Computed values

With HSE06-D3(BJ)//r2SCAN+rVV10, we obtain for a full inhibitor layer of (tert-butyl)(dimethylamino)dimethylsilane (bound by SiMe2(tBu)(NMe2) + H* → SiC6H15* + C2H7N) on OH-terminated amorphous Al₂O₃ (7.2 OH nm⁻²) (1.11 nm² cell, 1.8 molecules per nm²) (remark: r2SCAN+rVV10 missed its lab check on layers' densities and losses; one patch of a glass that a learned potential made; the slab has a lower form; this layer may not form) a reaction energy per molecule, averaged over the layer of -1.34 eV and a reaction energy for returning the most weakly bound molecule to the layer of -1.29 eV.